Relaxed structures from a DFT study of Si3H8 adsorbed on Co/Si-terminated CoSi(100) precovered with 1.9 (EtCp) per nm²

They can include metastable forms and reference structures, such as a clean host or a free molecule. Learned potentials proposed many of the starting structures, and made any amorphous part.

A slab (C21Co64H35Si67), relaxed in rev-vdW-DF2 with the first 64 atoms held:
187
Lattice="12.4992 0 0 0 12.4992 0 0 0 27.5" pbc="T T F"
Co 0 2.219 6
Co 6.25 2.219 6
Co 3.125 5.344 6
Co 9.374 5.344 6
Co 0 8.469 6
Co 6.25 8.469 6
Co 3.125 11.594 6
Co 9.374 11.594 6
Si 0.983 0 6.055
Si 7.232 0 6.055
Si 4.107 3.125 6.055
Si 10.357 3.125 6.055
Si 0.983 6.25 6.055
Si 7.232 6.25 6.055
Si 4.107 9.374 6.055
Si 10.357 9.374 6.055
Si 4.687 0.58 6.874
Si 10.937 0.58 6.874
Co 2.468 1.562 6.929
Co 8.718 1.562 6.929
Si 1.562 3.704 6.874
Si 7.812 3.704 6.874
Co 5.593 4.687 6.929
Co 11.842 4.687 6.929
Si 4.687 6.829 6.874
Si 10.937 6.829 6.874
Co 2.468 7.812 6.929
Co 8.718 7.812 6.929
Si 1.562 9.954 6.874
Si 7.812 9.954 6.874
Co 5.593 10.937 6.929
Co 11.842 10.937 6.929
Co 4.687 2.468 8.21
Co 10.937 2.468 8.21
Co 1.562 5.593 8.21
Co 7.812 5.593 8.21
Co 4.687 8.718 8.21
Co 10.937 8.718 8.21
Co 1.562 11.842 8.21
Co 7.812 11.842 8.21
Si 0.58 1.562 8.264
Si 6.829 1.562 8.264
Si 3.704 4.687 8.264
Si 9.954 4.687 8.264
Si 0.58 7.812 8.264
Si 6.829 7.812 8.264
Si 3.704 10.937 8.264
Si 9.954 10.937 8.264
Co 5.344 0 9.138
Co 11.594 0 9.138
Si 3.125 0.983 9.084
Si 9.374 0.983 9.084
Co 2.219 3.125 9.138
Co 8.469 3.125 9.138
Si 0 4.107 9.084
Si 6.25 4.107 9.084
Co 5.344 6.25 9.138
Co 11.594 6.25 9.138
Si 3.125 7.232 9.084
Si 9.374 7.232 9.084
Co 2.219 9.374 9.138
Co 8.469 9.374 9.138
Si 0 10.357 9.084
Si 6.25 10.357 9.084
Co 0.018 2.221 10.416
Co 6.263 2.224 10.421
Co 3.147 5.347 10.415
Co 9.382 5.346 10.412
Co 0.022 8.471 10.41
Co 6.268 8.471 10.419
Co 3.136 11.607 10.424
Co 9.385 11.601 10.425
Si 4.12 3.13 10.497
Si 10.361 3.121 10.486
Si 7.231 6.244 10.489
Si 0.991 6.256 10.476
Si 4.108 9.386 10.481
Si 10.358 9.381 10.481
Si 0.983 12.488 10.503
Si 7.229 12.491 10.502
Si 4.698 0.575 11.299
Si 10.953 0.56 11.295
Co 8.719 1.556 11.344
Si 1.589 3.69 11.287
Si 7.819 3.678 11.322
Co 11.839 4.684 11.333
Si 4.707 6.815 11.303
Si 10.95 6.816 11.286
Co 2.475 7.809 11.323
Co 8.721 7.807 11.326
Si 1.573 9.92 11.346
Si 7.82 9.924 11.346
Co 5.59 10.909 11.323
Co 11.844 10.895 11.33
Co 2.469 1.563 11.353
Co 5.611 4.664 11.356
Co 4.746 2.497 12.614
Co 11.003 2.475 12.597
Co 1.593 5.566 12.569
Co 7.831 5.565 12.592
Co 4.732 8.74 12.574
Co 10.988 8.693 12.564
Co 1.57 11.795 12.604
Co 7.818 11.805 12.596
Si 3.723 4.65 12.822
Si 9.939 4.657 12.794
Si 0.599 7.775 12.838
Si 6.835 7.791 12.808
Si 0.616 1.492 12.866
Si 6.861 1.552 12.877
Si 3.714 10.886 12.886
Si 9.961 10.864 12.869
Si 9.465 0.85 13.429
Si 0.088 4.007 13.432
Si 3.221 7.135 13.412
Si 9.448 7.128 13.423
Co 11.56 12.448 13.393
Co 5.316 12.477 13.385
Si 3.215 0.881 13.454
Co 2.259 3.004 13.547
Co 5.307 6.194 13.453
Co 11.576 6.162 13.517
Co 8.574 2.974 13.555
Si 6.36 4.052 13.626
Co 2.276 9.192 13.554
Co 8.53 9.199 13.556
Si 0.019 10.288 13.586
Si 6.265 10.315 13.588
H 8.045 2.615 14.926
H 11.785 6.669 14.944
H 2.821 2.915 14.988
Si 11.466 4.914 15.406
H 5.908 6.807 15.394
C 1.351 8.955 15.415
C 7.626 9.025 15.433
H 11.788 0.064 15.483
H 5.615 0.175 15.454
Si 1.333 3.704 15.487
C 0.205 9.921 15.546
Si 9.62 3.41 15.55
C 6.112 4.529 15.554
H 1.221 7.892 15.626
C 8.821 9.764 15.637
C 6.481 9.992 15.56
C 5.435 5.852 15.664
H 7.519 7.97 15.684
C 2.543 9.694 15.65
H 7.186 4.59 15.796
H 3.509 9.241 15.874
H 9.784 9.309 15.863
H 1.846 5.003 16.014
H 5.543 9.64 16.006
H 11.764 9.558 15.977
C 8.454 11.117 16.021
C 7.09 11.242 16.048
C 2.167 11.04 16.052
C 0.804 11.165 16.059
H 9.158 11.923 16.231
H 10.186 2.208 16.26
H 2.869 11.845 16.274
C 0 12.383 16.344
C 6.297 12.469 16.333
H 0.649 0.771 16.381
H 6.966 0.844 16.4
C 5.361 3.659 16.451
H 5.567 2.599 16.591
H 1.005 2.784 16.622
H 8.789 4.072 16.632
C 4.417 5.728 16.599
H 11.882 5.37 16.786
H 3.763 6.536 16.937
C 4.374 4.382 17.094
H 11.023 11.391 17.623
H 4.793 11.457 17.556
C 11.674 12.277 17.632
C 5.43 12.352 17.592
H 4.775 0.729 17.714
H 11.042 0.668 17.769
H 3.317 2.822 18.115
C 3.517 3.9 18.228
H 2.54 4.408 18.208
H 12.343 12.191 18.502
H 6.066 12.273 18.486
H 5.15 3.622 19.65
C 4.19 4.155 19.586
H 4.394 5.227 19.726
H 3.549 3.818 20.413

A slab (C21Co64H35Si67), relaxed in rev-vdW-DF2 with the first 64 atoms held:
187
Lattice="12.4992 0 0 0 12.4992 0 0 0 27.5" pbc="T T F"
Co 0 2.219 6
Co 6.25 2.219 6
Co 3.125 5.344 6
Co 9.374 5.344 6
Co 0 8.469 6
Co 6.25 8.469 6
Co 3.125 11.594 6
Co 9.374 11.594 6
Si 0.983 0 6.055
Si 7.232 0 6.055
Si 4.107 3.125 6.055
Si 10.357 3.125 6.055
Si 0.983 6.25 6.055
Si 7.232 6.25 6.055
Si 4.107 9.374 6.055
Si 10.357 9.374 6.055
Si 4.687 0.58 6.874
Si 10.937 0.58 6.874
Co 2.468 1.562 6.929
Co 8.718 1.562 6.929
Si 1.562 3.704 6.874
Si 7.812 3.704 6.874
Co 5.593 4.687 6.929
Co 11.842 4.687 6.929
Si 4.687 6.829 6.874
Si 10.937 6.829 6.874
Co 2.468 7.812 6.929
Co 8.718 7.812 6.929
Si 1.562 9.954 6.874
Si 7.812 9.954 6.874
Co 5.593 10.937 6.929
Co 11.842 10.937 6.929
Co 4.687 2.468 8.21
Co 10.937 2.468 8.21
Co 1.562 5.593 8.21
Co 7.812 5.593 8.21
Co 4.687 8.718 8.21
Co 10.937 8.718 8.21
Co 1.562 11.842 8.21
Co 7.812 11.842 8.21
Si 0.58 1.562 8.264
Si 6.829 1.562 8.264
Si 3.704 4.687 8.264
Si 9.954 4.687 8.264
Si 0.58 7.812 8.264
Si 6.829 7.812 8.264
Si 3.704 10.937 8.264
Si 9.954 10.937 8.264
Co 5.344 0 9.138
Co 11.594 0 9.138
Si 3.125 0.983 9.084
Si 9.374 0.983 9.084
Co 2.219 3.125 9.138
Co 8.469 3.125 9.138
Si 0 4.107 9.084
Si 6.25 4.107 9.084
Co 5.344 6.25 9.138
Co 11.594 6.25 9.138
Si 3.125 7.232 9.084
Si 9.374 7.232 9.084
Co 2.219 9.374 9.138
Co 8.469 9.374 9.138
Si 0 10.357 9.084
Si 6.25 10.357 9.084
Co 0.015 2.207 10.42
Co 6.252 2.223 10.426
Co 3.133 5.344 10.412
Co 9.387 5.349 10.418
Co 0.025 8.489 10.429
Co 6.271 8.475 10.406
Co 3.127 11.611 10.433
Co 9.408 11.599 10.409
Si 7.232 0.009 10.473
Si 4.094 3.105 10.517
Si 10.355 3.105 10.493
Si 7.238 6.244 10.479
Si 0.987 6.255 10.475
Si 4.107 9.383 10.472
Si 10.379 9.389 10.492
Si 0.983 12.495 10.527
Si 4.689 0.549 11.333
Si 10.956 0.548 11.346
Co 8.715 1.529 11.325
Si 1.57 3.69 11.309
Si 7.817 3.687 11.294
Co 5.575 4.678 11.342
Co 11.838 4.665 11.282
Si 4.7 6.806 11.286
Si 10.952 6.818 11.296
Co 2.485 7.806 11.316
Co 8.732 7.807 11.33
Si 7.853 9.934 11.269
Co 5.584 10.926 11.328
Co 2.467 1.539 11.402
Si 1.576 9.94 11.355
Co 11.863 10.925 11.378
Co 7.856 11.8 12.533
Co 4.696 2.406 12.631
Co 10.947 2.447 12.604
Co 1.597 5.629 12.575
Co 7.847 5.596 12.586
Co 4.747 8.694 12.552
Co 10.99 8.718 12.599
Co 1.601 11.824 12.654
Si 6.851 7.726 12.778
Si 0.602 7.818 12.829
Si 9.977 10.9 12.833
Si 0.589 1.501 12.864
Si 6.845 1.493 12.869
Si 3.713 4.631 12.851
Si 9.976 4.657 12.856
Si 3.706 10.909 12.851
Co 8.421 3.097 13.395
Si 6.317 4.005 13.429
Si 0.03 4.071 13.388
Co 11.592 6.195 13.411
Si 3.226 7.138 13.424
Si 6.355 10.206 13.381
Si 9.379 0.917 13.534
Co 2.156 3.112 13.497
Si 9.485 7.14 13.45
Co 2.307 9.223 13.528
Co 8.495 9.229 13.517
Co 5.418 12.314 13.545
Co 5.362 6.147 13.556
Co 11.591 12.388 13.561
Si 3.258 0.911 13.741
Si 0.111 10.277 13.713
H 5.117 5.457 14.884
H 8.915 9.71 14.892
H 5.33 0.288 14.976
H 0.779 1.996 15.433
C 1.819 2.285 15.366
H 8.812 3.475 15.37
Si 7.283 9.008 15.433
C 1.894 9.783 15.444
C 10.561 12.104 15.4
C 9.341 0.474 15.476
Si 5.754 11.136 15.511
C 2.296 3.597 15.611
Si 6.093 6.935 15.575
C 2.284 8.419 15.617
H 10.488 11.029 15.575
H 8.375 0.036 15.744
C 2.921 1.315 15.693
H 1.666 4.479 15.722
C 0.404 9.854 15.659
H 2.54 10.63 15.672
C 11.652 0.421 15.794
H 10.42 8.55 15.825
H 3.294 8.13 15.913
H 0.154 0.062 16.025
C 1.098 7.671 16.035
C 9.771 1.714 16.118
H 11.02 6.109 16.055
C 0.018 8.506 16.11
H 2.647 0.396 16.236
C 3.596 3.481 16.24
H 7.125 6.057 16.245
H 5.997 1.514 16.341
C 11.137 1.692 16.253
C 3.958 2.168 16.35
C 8.841 2.857 16.324
H 1.1 6.607 16.275
H 0.031 10.671 16.288
H 4.56 10.704 16.302
H 7.815 2.482 16.45
H 6.751 11.693 16.48
H 11.744 2.516 16.628
H 4.164 4.33 16.62
C 11.139 8.212 16.592
H 5.064 7.149 16.663
H 7.85 9.325 16.803
C 10.868 6.758 16.939
C 5.175 1.675 17.065
H 9.829 6.626 17.269
H 10.231 4.175 17.361
H 4.965 0.679 17.494
C 9.214 3.78 17.478
H 8.522 4.631 17.538
H 10.938 8.853 17.473
H 11.531 6.397 17.741
H 5.992 3.582 17.762
C 5.672 2.611 18.169
H 9.171 3.23 18.43
H 6.534 2.169 18.69
H 4.881 2.8 18.909

A slab (C21Co64H35Si67), relaxed in rev-vdW-DF2 with the first 64 atoms held:
187
Lattice="12.4992 0 0 0 12.4992 0 0 0 27.5" pbc="T T F"
Co 0 2.219 6
Co 6.25 2.219 6
Co 3.125 5.344 6
Co 9.374 5.344 6
Co 0 8.469 6
Co 6.25 8.469 6
Co 3.125 11.594 6
Co 9.374 11.594 6
Si 0.983 0 6.055
Si 7.232 0 6.055
Si 4.107 3.125 6.055
Si 10.357 3.125 6.055
Si 0.983 6.25 6.055
Si 7.232 6.25 6.055
Si 4.107 9.374 6.055
Si 10.357 9.374 6.055
Si 4.687 0.58 6.874
Si 10.937 0.58 6.874
Co 2.468 1.562 6.929
Co 8.718 1.562 6.929
Si 1.562 3.704 6.874
Si 7.812 3.704 6.874
Co 5.593 4.687 6.929
Co 11.842 4.687 6.929
Si 4.687 6.829 6.874
Si 10.937 6.829 6.874
Co 2.468 7.812 6.929
Co 8.718 7.812 6.929
Si 1.562 9.954 6.874
Si 7.812 9.954 6.874
Co 5.593 10.937 6.929
Co 11.842 10.937 6.929
Co 4.687 2.468 8.21
Co 10.937 2.468 8.21
Co 1.562 5.593 8.21
Co 7.812 5.593 8.21
Co 4.687 8.718 8.21
Co 10.937 8.718 8.21
Co 1.562 11.842 8.21
Co 7.812 11.842 8.21
Si 0.58 1.562 8.264
Si 6.829 1.562 8.264
Si 3.704 4.687 8.264
Si 9.954 4.687 8.264
Si 0.58 7.812 8.264
Si 6.829 7.812 8.264
Si 3.704 10.937 8.264
Si 9.954 10.937 8.264
Co 5.344 0 9.138
Co 11.594 0 9.138
Si 3.125 0.983 9.084
Si 9.374 0.983 9.084
Co 2.219 3.125 9.138
Co 8.469 3.125 9.138
Si 0 4.107 9.084
Si 6.25 4.107 9.084
Co 5.344 6.25 9.138
Co 11.594 6.25 9.138
Si 3.125 7.232 9.084
Si 9.374 7.232 9.084
Co 2.219 9.374 9.138
Co 8.469 9.374 9.138
Si 0 10.357 9.084
Si 6.25 10.357 9.084
Co 0.018 2.223 10.415
Co 6.258 2.227 10.424
Co 3.151 5.349 10.419
Co 9.38 5.345 10.411
Co 0.025 8.469 10.409
Co 6.271 8.473 10.415
Co 3.134 11.605 10.423
Co 9.386 11.601 10.424
Si 4.117 3.135 10.505
Si 10.359 3.123 10.485
Si 7.229 6.239 10.498
Si 0.994 6.252 10.481
Si 4.108 9.387 10.474
Si 10.359 9.381 10.478
Si 0.982 12.486 10.503
Si 7.228 12.493 10.498
Si 4.692 0.574 11.296
Si 10.954 0.56 11.293
Co 8.717 1.555 11.34
Si 1.593 3.692 11.291
Si 7.811 3.675 11.332
Co 11.841 4.685 11.332
Si 4.718 6.81 11.304
Si 10.95 6.815 11.281
Co 2.477 7.803 11.323
Co 8.721 7.805 11.325
Si 1.575 9.916 11.346
Si 7.823 9.929 11.338
Co 5.588 10.913 11.319
Co 11.844 10.894 11.328
Co 2.462 1.562 11.351
Co 5.606 4.667 11.372
Co 4.732 2.486 12.619
Co 10.999 2.475 12.592
Co 1.612 5.567 12.58
Co 7.819 5.55 12.6
Co 4.732 8.737 12.557
Co 10.993 8.691 12.557
Co 1.566 11.788 12.607
Co 7.815 11.805 12.59
Si 9.933 4.656 12.796
Si 0.605 7.771 12.836
Si 6.836 7.824 12.792
Si 0.611 1.489 12.864
Si 6.856 1.541 12.871
Si 3.748 4.656 12.876
Si 3.711 10.882 12.884
Si 9.964 10.866 12.868
Si 9.465 0.849 13.418
Si 0.081 4.013 13.426
Si 3.25 7.136 13.412
Si 9.462 7.137 13.415
Co 11.559 12.444 13.395
Co 5.306 12.474 13.385
Si 3.202 0.879 13.452
Co 2.242 3.006 13.548
Co 5.378 6.221 13.509
Co 11.578 6.163 13.516
Co 8.564 2.973 13.552
Co 2.286 9.182 13.553
Co 8.533 9.208 13.55
Si 0.015 10.28 13.583
Si 6.261 10.319 13.577
Si 6.303 3.998 13.691
H 8.11 2.492 14.912
H 11.812 6.68 14.931
H 2.783 2.93 14.99
C 6.339 5.772 15.328
H 7.355 6.162 15.3
Si 11.439 4.921 15.4
C 1.361 8.929 15.405
C 7.653 9.083 15.433
H 11.735 0.005 15.487
H 5.488 0.148 15.505
Si 9.605 3.41 15.55
Si 1.25 3.612 15.495
C 0.195 9.87 15.536
C 6.483 10.016 15.547
C 6.09 4.321 15.649
H 1.252 7.864 15.622
C 2.535 9.693 15.65
C 8.823 9.864 15.625
C 5.175 6.503 15.675
H 7.568 8.037 15.72
H 5.146 7.582 15.812
H 3.507 9.26 15.884
H 9.801 9.443 15.852
H 11.759 9.48 15.953
H 5.553 9.647 15.995
C 8.414 11.208 16.005
C 7.047 11.283 16.036
H 1.735 4.856 16.149
C 2.129 11.027 16.06
C 0.763 11.119 16.067
H 10.215 2.216 16.241
H 6.898 3.792 16.169
H 9.092 12.031 16.227
H 2.812 11.845 16.293
H 0.564 0.71 16.433
C 4.798 4.325 16.366
C 4.278 5.588 16.362
C 12.43 12.315 16.362
C 6.174 12.437 16.378
H 6.767 0.857 16.522
H 4.392 2.232 16.57
H 0.874 2.624 16.553
H 8.773 4.038 16.647
H 11.839 5.389 16.78
H 3.341 5.893 16.827
C 4.315 3.159 17.165
H 3.253 3.292 17.428
H 4.802 11.167 17.512
H 10.939 11.275 17.586
C 5.311 12.136 17.612
C 11.578 12.168 17.628
H 4.541 0.402 17.77
H 10.933 0.549 17.771
H 6.185 2.801 18.259
C 5.126 3.02 18.467
H 5.941 12.09 18.513
H 12.23 12.072 18.509
H 5.084 3.958 19.039
H 4.731 2.214 19.1

A slab (C21Co64H35Si67), relaxed in rev-vdW-DF2 with the first 64 atoms held:
187
Lattice="12.4992 0 0 0 12.4992 0 0 0 27.5" pbc="T T F"
Co 0 2.219 6
Co 6.25 2.219 6
Co 3.125 5.344 6
Co 9.374 5.344 6
Co 0 8.469 6
Co 6.25 8.469 6
Co 3.125 11.594 6
Co 9.374 11.594 6
Si 0.983 0 6.055
Si 7.232 0 6.055
Si 4.107 3.125 6.055
Si 10.357 3.125 6.055
Si 0.983 6.25 6.055
Si 7.232 6.25 6.055
Si 4.107 9.374 6.055
Si 10.357 9.374 6.055
Si 4.687 0.58 6.874
Si 10.937 0.58 6.874
Co 2.468 1.562 6.929
Co 8.718 1.562 6.929
Si 1.562 3.704 6.874
Si 7.812 3.704 6.874
Co 5.593 4.687 6.929
Co 11.842 4.687 6.929
Si 4.687 6.829 6.874
Si 10.937 6.829 6.874
Co 2.468 7.812 6.929
Co 8.718 7.812 6.929
Si 1.562 9.954 6.874
Si 7.812 9.954 6.874
Co 5.593 10.937 6.929
Co 11.842 10.937 6.929
Co 4.687 2.468 8.21
Co 10.937 2.468 8.21
Co 1.562 5.593 8.21
Co 7.812 5.593 8.21
Co 4.687 8.718 8.21
Co 10.937 8.718 8.21
Co 1.562 11.842 8.21
Co 7.812 11.842 8.21
Si 0.58 1.562 8.264
Si 6.829 1.562 8.264
Si 3.704 4.687 8.264
Si 9.954 4.687 8.264
Si 0.58 7.812 8.264
Si 6.829 7.812 8.264
Si 3.704 10.937 8.264
Si 9.954 10.937 8.264
Co 5.344 0 9.138
Co 11.594 0 9.138
Si 3.125 0.983 9.084
Si 9.374 0.983 9.084
Co 2.219 3.125 9.138
Co 8.469 3.125 9.138
Si 0 4.107 9.084
Si 6.25 4.107 9.084
Co 5.344 6.25 9.138
Co 11.594 6.25 9.138
Si 3.125 7.232 9.084
Si 9.374 7.232 9.084
Co 2.219 9.374 9.138
Co 8.469 9.374 9.138
Si 0 10.357 9.084
Si 6.25 10.357 9.084
Co 0.019 2.22 10.416
Co 6.263 2.224 10.421
Co 3.147 5.347 10.416
Co 9.382 5.346 10.411
Co 0.022 8.471 10.41
Co 6.268 8.47 10.419
Co 3.137 11.607 10.424
Co 9.385 11.601 10.425
Si 4.12 3.13 10.498
Si 10.361 3.121 10.485
Si 7.231 6.245 10.488
Si 0.991 6.256 10.476
Si 4.108 9.386 10.482
Si 10.358 9.381 10.481
Si 0.984 12.488 10.503
Si 7.229 12.49 10.502
Si 4.698 0.575 11.299
Si 10.953 0.559 11.295
Co 8.719 1.556 11.343
Si 1.589 3.69 11.287
Si 7.819 3.679 11.321
Co 11.839 4.684 11.333
Si 4.707 6.814 11.304
Si 10.95 6.817 11.285
Co 2.475 7.809 11.323
Co 8.721 7.807 11.325
Si 1.574 9.92 11.346
Si 7.819 9.924 11.347
Co 5.59 10.909 11.323
Co 11.844 10.895 11.33
Co 2.469 1.563 11.354
Co 5.611 4.665 11.355
Co 4.747 2.499 12.616
Co 11.002 2.475 12.597
Co 1.593 5.566 12.569
Co 7.832 5.567 12.589
Co 4.731 8.738 12.574
Co 10.988 8.693 12.563
Co 1.57 11.795 12.605
Co 7.818 11.804 12.596
Si 3.722 4.648 12.824
Si 9.939 4.657 12.792
Si 0.599 7.775 12.838
Si 6.834 7.789 12.81
Si 0.615 1.491 12.865
Si 6.862 1.551 12.877
Si 3.714 10.885 12.887
Si 9.961 10.864 12.869
Si 9.465 0.85 13.428
Si 0.086 4.008 13.432
Si 3.221 7.134 13.412
Si 9.448 7.128 13.422
Co 11.56 12.447 13.393
Co 5.317 12.477 13.386
Si 3.215 0.881 13.454
Co 2.256 3.003 13.549
Co 5.305 6.19 13.456
Co 11.575 6.163 13.516
Co 8.573 2.974 13.554
Si 6.365 4.054 13.62
Co 2.276 9.192 13.554
Co 8.529 9.198 13.556
Si 0.019 10.288 13.586
Si 6.265 10.315 13.589
H 8.045 2.62 14.927
H 11.787 6.672 14.941
H 2.81 2.908 14.993
Si 11.461 4.916 15.404
H 5.88 6.822 15.427
C 1.351 8.952 15.414
C 7.625 9.022 15.432
H 11.789 0.062 15.487
H 5.625 0.176 15.452
Si 1.32 3.696 15.488
C 0.205 9.918 15.546
Si 9.624 3.402 15.55
C 6.135 4.548 15.552
H 1.22 7.889 15.624
C 8.822 9.758 15.638
C 6.481 9.991 15.56
C 5.424 5.851 15.668
H 7.515 7.966 15.682
C 2.544 9.69 15.651
H 7.211 4.629 15.776
H 3.509 9.236 15.875
H 9.783 9.3 15.864
H 1.836 4.987 16.031
H 5.543 9.641 16.008
H 11.764 9.556 15.976
C 8.457 11.111 16.023
C 7.094 11.239 16.05
C 2.168 11.036 16.054
C 0.805 11.161 16.061
H 10.199 2.197 16.247
H 9.163 11.915 16.233
H 2.871 11.839 16.278
C 0.002 12.379 16.347
C 6.305 12.469 16.332
H 0.652 0.766 16.383
H 6.979 0.84 16.396
C 5.403 3.649 16.431
H 5.637 2.593 16.558
H 0.973 2.771 16.612
H 8.796 4.05 16.643
C 4.398 5.687 16.591
H 11.875 5.373 16.784
H 3.718 6.472 16.932
C 4.385 4.335 17.067
H 11.026 11.388 17.629
H 4.798 11.466 17.559
C 11.678 12.274 17.637
C 5.436 12.36 17.591
H 4.781 0.738 17.704
H 11.047 0.665 17.774
H 3.218 2.764 17.946
C 3.52 3.801 18.172
H 2.592 4.39 18.245
H 12.348 12.189 18.505
H 6.071 12.287 18.487
H 5.159 3.214 19.49
C 4.249 3.83 19.525
H 4.551 4.856 19.783
H 3.603 3.449 20.329

A slab (C21Co64H35Si67), relaxed in rev-vdW-DF2 with the first 64 atoms held:
187
Lattice="12.4992 0 0 0 12.4992 0 0 0 27.5" pbc="T T F"
Co 0 2.219 6
Co 6.25 2.219 6
Co 3.125 5.344 6
Co 9.374 5.344 6
Co 0 8.469 6
Co 6.25 8.469 6
Co 3.125 11.594 6
Co 9.374 11.594 6
Si 0.983 0 6.055
Si 7.232 0 6.055
Si 4.107 3.125 6.055
Si 10.357 3.125 6.055
Si 0.983 6.25 6.055
Si 7.232 6.25 6.055
Si 4.107 9.374 6.055
Si 10.357 9.374 6.055
Si 4.687 0.58 6.874
Si 10.937 0.58 6.874
Co 2.468 1.562 6.929
Co 8.718 1.562 6.929
Si 1.562 3.704 6.874
Si 7.812 3.704 6.874
Co 5.593 4.687 6.929
Co 11.842 4.687 6.929
Si 4.687 6.829 6.874
Si 10.937 6.829 6.874
Co 2.468 7.812 6.929
Co 8.718 7.812 6.929
Si 1.562 9.954 6.874
Si 7.812 9.954 6.874
Co 5.593 10.937 6.929
Co 11.842 10.937 6.929
Co 4.687 2.468 8.21
Co 10.937 2.468 8.21
Co 1.562 5.593 8.21
Co 7.812 5.593 8.21
Co 4.687 8.718 8.21
Co 10.937 8.718 8.21
Co 1.562 11.842 8.21
Co 7.812 11.842 8.21
Si 0.58 1.562 8.264
Si 6.829 1.562 8.264
Si 3.704 4.687 8.264
Si 9.954 4.687 8.264
Si 0.58 7.812 8.264
Si 6.829 7.812 8.264
Si 3.704 10.937 8.264
Si 9.954 10.937 8.264
Co 5.344 0 9.138
Co 11.594 0 9.138
Si 3.125 0.983 9.084
Si 9.374 0.983 9.084
Co 2.219 3.125 9.138
Co 8.469 3.125 9.138
Si 0 4.107 9.084
Si 6.25 4.107 9.084
Co 5.344 6.25 9.138
Co 11.594 6.25 9.138
Si 3.125 7.232 9.084
Si 9.374 7.232 9.084
Co 2.219 9.374 9.138
Co 8.469 9.374 9.138
Si 0 10.357 9.084
Si 6.25 10.357 9.084
Co 0.025 2.222 10.412
Co 6.265 2.234 10.429
Co 3.139 5.346 10.419
Co 9.379 5.346 10.421
Co 0.019 8.466 10.413
Co 6.267 8.474 10.411
Co 3.135 11.6 10.421
Co 9.389 11.605 10.415
Si 7.234 0.013 10.484
Si 4.113 3.132 10.503
Si 10.359 3.129 10.481
Si 0.984 6.235 10.495
Si 7.23 6.23 10.5
Si 4.109 9.383 10.48
Si 10.362 9.381 10.48
Si 0.984 12.49 10.496
Si 4.704 0.569 11.306
Si 10.953 0.569 11.286
Co 2.478 1.554 11.335
Co 8.727 1.558 11.334
Si 1.578 3.675 11.343
Si 7.81 3.668 11.344
Co 11.857 4.653 11.315
Si 4.702 6.805 11.301
Si 10.942 6.811 11.287
Co 2.47 7.806 11.325
Co 8.716 7.809 11.332
Si 1.57 9.927 11.339
Si 7.841 9.945 11.289
Co 5.576 10.94 11.338
Co 11.848 10.906 11.314
Co 5.58 4.669 11.387
Co 4.75 2.444 12.611
Co 11.005 2.485 12.57
Co 7.811 5.527 12.61
Co 1.584 5.559 12.601
Co 4.732 8.702 12.574
Co 10.971 8.725 12.569
Co 1.574 11.811 12.599
Co 7.838 11.825 12.571
Si 0.613 1.551 12.836
Si 9.981 4.638 12.819
Si 6.859 7.715 12.798
Si 0.591 7.797 12.816
Si 6.864 1.539 12.871
Si 3.727 4.631 12.881
Si 3.695 10.882 12.87
Si 9.97 10.899 12.869
Si 3.203 0.877 13.442
Si 9.486 0.893 13.436
Co 11.565 6.215 13.383
Si 3.182 7.135 13.416
Si 9.462 7.13 13.449
Si 6.312 10.245 13.407
Co 11.572 12.473 13.374
Co 8.55 2.989 13.542
Co 8.498 9.227 13.516
Co 5.356 12.405 13.543
Co 2.288 2.989 13.551
Si 0.029 4.055 13.587
Co 5.346 6.18 13.552
Co 2.262 9.227 13.553
Si 0.011 10.306 13.563
Si 6.308 3.987 13.727
H 4.892 5.714 14.919
H 8.992 9.65 14.887
H 5.389 0.45 14.98
H 11.887 0.266 15.376
C 1.433 2.815 15.439
C 8.148 3.884 15.358
H 8.633 4.86 15.376
H 11.802 6.456 15.43
C 1.321 9.01 15.411
Si 7.273 9.072 15.399
C 0.099 9.874 15.527
Si 5.923 11.351 15.487
C 0.193 3.651 15.569
Si 5.779 7.224 15.55
H 1.287 7.94 15.597
H 1.432 1.754 15.681
C 8.771 2.657 15.715
C 2.532 3.689 15.659
C 6.679 3.755 15.694
C 2.438 9.831 15.701
H 3.556 3.369 15.827
H 11.649 9.431 15.848
H 9.845 2.531 15.852
H 11.773 3.184 15.937
H 3.435 9.454 15.918
C 0.638 4.935 16.122
C 2.013 4.974 16.085
C 0.571 11.136 16.106
C 1.948 11.126 16.127
H 6.23 4.607 16.218
H 7.171 11.782 16.17
H 2.63 5.837 16.345
H 4.573 7.741 16.296
C 7.79 1.856 16.423
C 6.575 2.485 16.435
C 12.191 6.046 16.417
H 2.583 11.966 16.416
C 12.157 12.282 16.37
H 4.612 1.6 16.532
H 4.901 11.011 16.524
H 10.23 11.252 16.453
H 6.488 6.424 16.62
H 10.407 4.843 16.812
H 7.795 9.379 16.787
H 0.191 0.57 16.926
H 8.024 0.911 16.907
H 0.227 6.886 16.884
C 10.851 11.913 17.076
C 5.348 2.087 17.202
H 10.262 0.316 17.295
C 10.982 5.66 17.269
H 10.303 6.518 17.392
H 4.85 3.01 17.549
H 11.054 11.399 18.028
H 6.076 0.232 18.117
H 11.302 5.33 18.268
C 5.617 1.186 18.409
H 4.68 0.956 18.935
H 6.297 1.681 19.118
